Calculated properties

Formula  Space group  System  Method  Remark  Result
TiWO5  Pmn21  (001) plane strained biaxially by +0.5%  MACE-MPA-0 (machine-learned potential)  -  elastic strain energy 0.597 meV atom⁻¹; mean in-plane stress σ∥ (positive = tensile) 1.356 GPa
Hf2TiVO8  Cm  +2% biaxial strain in the (100) plane  SevenNet-0 (machine-learned potential)  -  elastic strain energy 7.160 meV atom⁻¹; mean in-plane stress σ∥ (positive = tensile) 4.240 GPa
α-GeTe  -  +2.25% (0001) biaxial strain, out-of-plane dimension fixed  GGA-PBE  -  elastic strain energy 8.822 meV atom⁻¹; mean in-plane stress σ∥ (positive = tensile) 2.126 GPa
cubic LaAlO3  -  +0.75% shear, axes [110] and [001]  PET-OMat-S (machine-learned potential)  -  elastic strain energy 0.298 meV atom⁻¹; shear stress component 1.125 GPa
Pb3SnSeTe3  P4/mmm  +1% [110] uniaxial strain, lateral dimensions fixed  GGA-PBEsol  -  elastic strain energy 1.118 meV atom⁻¹; σ_uniaxial (tensile > 0) 1.232 GPa
Re3Ir  I4/mmm  (001) plane strained biaxially by -2%  MACE-MPA-0 (machine-learned potential)  -  elastic strain energy 23.60 meV atom⁻¹; mean in-plane stress σ∥ (positive = tensile) -13.30 GPa
ordered CdSe0.5Te0.5  P3m1  (0001) plane strained biaxially by -1.5%  PET-OMat-S (machine-learned potential)  -  elastic strain energy 3.288 meV atom⁻¹; mean in-plane stress σ∥ (positive = tensile) -1.082 GPa
KLaTi2O6  P4/mmm  (001) plane strained biaxially by -0.8%  GGA-PBE  -  elastic strain energy 1.682 meV atom⁻¹; mean in-plane stress σ∥ (positive = tensile) -2.538 GPa
Ba2GaTaO6  P4/mmm  (100) plane strained biaxially by +1.2%  MACE-MPA-0 (machine-learned potential)  -  elastic strain energy 3.093 meV atom⁻¹; mean in-plane stress σ∥ (positive = tensile) 2.916 GPa
ordered CdS0.5Te0.5  P3m1  (0001) plane strained biaxially by +0.75%  PET-OMAD-S (machine-learned potential)  -  elastic strain energy 0.761 meV atom⁻¹; mean in-plane stress σ∥ (positive = tensile) 0.556 GPa
LaBN2  P-1  +3% biaxial strain in the (010) plane  MACE-MPA-0 (machine-learned potential)  -  elastic strain energy 15.09 meV atom⁻¹; mean in-plane stress σ∥ (positive = tensile) 5.823 GPa
BaO6BrCl  Cc  (010) plane strained biaxially by +2.4%  MACE-MPA-0+D3(BJ) (machine-learned potential)  -  elastic strain energy 3.227 meV atom⁻¹; mean in-plane stress σ∥ (positive = tensile) 1.208 GPa
InAlPSb  Pmm2  (001) plane strained biaxially by +2%  revPBE+D3(BJ)  -  elastic strain energy 5.247 meV atom⁻¹; mean in-plane stress σ∥ (positive = tensile) 1.564 GPa
Ti2GaC MAX phase  -  +5.4% shear, axes [0001] and [11-20]  PET-OMAD-S (machine-learned potential)  -  elastic strain energy 12.46 meV atom⁻¹; shear stress component 5.435 GPa
WGeSi  I4mm  (100) plane strained biaxially by +1.5%  PET-MAD-S 1.6 (machine-learned potential)  -  elastic strain energy 7.804 meV atom⁻¹; mean in-plane stress σ∥ (positive = tensile) 5.831 GPa
WTi3C4  R-3m  (0001) plane strained biaxially by -1%  PET-OMat-S (machine-learned potential)  -  elastic strain energy 3.593 meV atom⁻¹; mean in-plane stress σ∥ (positive = tensile) -5.688 GPa
SnSi5  P21/m  (001) plane strained biaxially by -1%  GFN1-xTB (tight binding)  -  elastic strain energy 2.172 meV atom⁻¹; mean in-plane stress σ∥ (positive = tensile) -1.498 GPa
ordered Ga0.25In0.75N  Pm  (001) plane strained biaxially by -1%  PET-MAD-S 1.6 (machine-learned potential)  -  elastic strain energy 2.285 meV atom⁻¹; mean in-plane stress σ∥ (positive = tensile) -2.549 GPa
Si3C  R3m  -3% uniaxial deformation along [1-100]  MACE-MPA-0 (machine-learned potential)  -  elastic strain energy 3.007 meV atom⁻¹; σ_uniaxial (tensile > 0) -2.006 GPa
S  Pbam  +1% uniaxial deformation along [001]  PBE+D3(BJ)  doubtful  elastic strain energy 1.330 meV atom⁻¹
Sb2Se3  Pnma  (100) plane strained biaxially by -2%  DFT-LDA  -  elastic strain energy 5.414 meV atom⁻¹; mean in-plane stress σ∥ (positive = tensile) -1.655 GPa
K2SbNbO6  Pmm2  (100) plane strained biaxially by -1%  GGA-PBEsol  -  elastic strain energy 3.042 meV atom⁻¹; mean in-plane stress σ∥ (positive = tensile) -3.908 GPa
ordered Sn0.5Ge0.25Si0.25  R3m  +1.2% uniaxial deformation along [11-20]  GFN1-xTB (tight binding)  -  elastic strain energy 0.149 meV atom⁻¹; σ_uniaxial (tensile > 0) 0.178 GPa
Ag3Cu3AlSn  Pm  +3.6% (001) biaxial strain, out-of-plane dimension fixed  MACE-MPA-0 (machine-learned potential)  -  elastic strain energy 23.16 meV atom⁻¹; mean in-plane stress σ∥ (positive = tensile) 5.791 GPa